DFT results

With LDA, we obtain for the (110) surface of B2 PtAl (t_film = 17.3 Å) a γ_surf of 1.40 J/m2.
With LDA, we obtain for the (11-20) surface of PbSnSb2 [R3m, no. 160] (t_film = 6.2 Å) a γ_surf of 0.42 J/m2.
With LDA, we obtain for the (0001) surface of MoSn2 [P6_222, no. 180] (t_film = 9.9 Å) (remark: doubtful: it includes the strain energy of another functional's geometry) a γ_surf of 1.43 J/m2.
Calculations on the (11-20) surface of Ga2AlNP2 [P3m1, no. 156] (t_film = 7.3 Å) with MACE-MPA-0 (machine-learned potential) yield a γ_surf of 0.53 J/m2.
Calculations on the (110) surface of Ba2PtH6 [Cmce, no. 64] (t_film = 5.4 Å) with PET-MAD-S 1.6 (machine-learned potential) yield a γ_surf of 0.57 J/m2.
Calculations on the (10-10) surface of VMoN2 [P6_3/mmc, no. 194] (t_film = 12.1 Å) with r2SCAN (remark: doubtful: it includes the strain energy of another functional's geometry) yield a γ_surf of 2.79 J/m2.
With PET-OMat-S (machine-learned potential), we obtain for the (100) surface of RuFe2 [Fmmm, no. 69] (t_film = 4.3 Å) a γ_surf of 2.59 J/m2.
With r2SCAN, we obtain for the (110) surface of zinc-blende AlP [F-43m, no. 216] (t_film = 7.7 Å) a γ_surf of 1.03 J/m2.
With PBE, we obtain for the (010) surface of HfZrNbN3 [Imm2] (6.7 Å film) a γ_surf of 1.41 J/m2.
With PBE, we obtain for the (0001) surface of Ru3Ga [P6_3/mmc, no. 194] (t_film = 8.7 Å) a γ_surf of 1.64 J/m2.
Calculations on the (110) surface of NiCu2 [C2/m, no. 12] (t_film = 9.9 Å) with MACE-MPA-0 (machine-learned potential) yield a γ_surf of 1.77 J/m2.
Measurements on SiO2 (quartz, P3121) find a mean surface energy of 0.78 J/m² (powder). Calculations on the (0001) surface of low quartz (SiO2) (t_film = 9.1 Å) with revPBE (remark: doubtful: it includes the strain energy of another functional's geometry) yield a γ_surf of 2.11 J/m2.